Computed values

With PBEsol on HSE06 geometries, we obtain for interstitial H neighboring interstitial H in monoclinic ZrO₂ (q = +1, S = 1/2, approximately C1 symmetry) (remark: this charge is never the stable one) a spin population summed over all H atoms of 0.01 electrons, a spin population summed over all O atoms of 0.31 electrons and a spin population summed over all Zr atoms of 0.68 electrons.
With DD-PBE0 on HSE06 geometries, we obtain for interstitial H neighboring a Hf atom occupying a Si lattice site in quartz (SiO₂) (P3₂21) (q = 0, S = 1/2, approximately C1 symmetry) (remark: this charge is never the stable one) a spin population summed over all H atoms of 0.82 electrons, a spin population summed over all Hf atoms of 0.01 electrons, a spin population summed over all O atoms of 0.17 electrons and a spin population summed over all Si atoms of 0.00 electrons.
With r²SCAN on HSE06 geometries, we obtain for interstitial H in N2 O1 Si2 (Cmc2₁) (Q = 0, S = 1/2, point group ~Cs) (remark: this charge is never the stable one) a spin population summed over all H atoms of 0.84 electrons, a spin population summed over all N atoms of 0.10 electrons, a spin population summed over all O atoms of 0.06 electrons and a spin population summed over all Si atoms of 0.00 electrons.
With DD-PBE0 on HSE06 geometries, we obtain for interstitial H neighboring the Zn vacancy in O1 Zn1 (net charge +1, S = 1 spin state, roughly Cs-symmetric) a spin population summed over all H atoms of 0.00 electrons, a spin population summed over all O atoms of 1.95 electrons and a spin population summed over all Zn atoms of 0.05 electrons.
Calculations on interstitial H neighboring interstitial H in monoclinic HfO₂ (q = -1, S = 1/2, approximately C_i symmetry) with DFT-HSE06 (remark: this charge is never the stable one) yield a spin population summed over all H atoms of 0.42 electrons, a spin population summed over all Hf atoms of 0.37 electrons and a spin population summed over all O atoms of 0.20 electrons.
Calculations on interstitial H neighboring the Hf vacancy in hafnon (HfSiO₄) (q = 0, S = 1/2, approximately C1 symmetry) with DD-PBE0 on HSE06 geometries (remark: this charge is never the stable one) yield a spin population summed over all H atoms of 0.00 electrons, a spin population summed over all Hf atoms of -0.01 electrons, a spin population summed over all O atoms of 1.01 electrons and a spin population summed over all Si atoms of -0.01 electrons.
With DD-PBE0 on HSE06 geometries, we obtain for interstitial H neighboring interstitial H in Mg1 O1 (charge -1, spin 1/2, about D2h symmetry) (remark: this charge is never the stable one) a spin population summed over all H atoms of 0.67 electrons, a spin population summed over all Mg atoms of 0.07 electrons and a spin population summed over all O atoms of 0.26 electrons.
With r²SCAN on HSE06 geometries, we obtain for interstitial H in β-Si₃N₄ (S = 1/2 center with charge 0 and symmetry close to C_3h) (remark: this charge is never the stable one) a spin population summed over all H atoms of 0.79 electrons, a spin population summed over all N atoms of 0.21 electrons and a spin population summed over all Si atoms of 0.00 electrons.
Calculations on interstitial H neighboring the Sr vacancy in antiferrodistortive SrTiO₃ (q = 0, S = 1/2, approximately C1 symmetry) with PBEsol on HSE06 geometries (remark: this charge is never the stable one; some of the distortion may be the host's own) yield a spin population summed over all H atoms of 0.00 electrons, a spin population summed over all O atoms of 1.09 electrons, a spin population summed over all Sr atoms of -0.01 electrons and a spin population summed over all Ti atoms of -0.08 electrons.